HSE06 run on NiCd4In7Sn4As16 (I-4) finished: calculated bandgap = 0.00 eV
r2SCAN run on Sr3Ga3Ge2SbO14 (No. 150) finished: net spin moment = 0.00 μB per atom
r2SCAN+rVV10 run on Ag2MgGeS4 (No. 82), (110) surface finished: specific surface energy = 0.76 J/m²
r2SCAN run on VNiGa (No. 194) finished: elongation of the Wulff polyhedron = 1, equilibrium morphology flatness = 1.22, surface area fraction of the dominant form on the equilibrium crystal shape = 42 %, ⟨γ⟩_Wulff = 1.91 J/m², formation energy E_f of 5 nm NPs = -0.151 eV per atom, particle sphericity from the Wulff construction = 0.94
first-order quasi-harmonic phonons in HSE06 (with r2SCAN's k-mesh correction) run on K4Zn3F10 (I4/mmm) finished: HSE06 share of the thermal expansion from γ > 0 modes offset by γ < 0 modes at room temperature = 0.00 %
r2SCAN run on Mg16Sn8Ge8AsP31 (No. 1), (021) surface finished: specific surface energy = 0.83 J/m²
r2SCAN run on Zr6AuBi2 (No. 189) finished: net spin moment = 0.00 μB per atom
r2SCAN run on Mo3S4 (R-3) finished: K0 = 70 GPa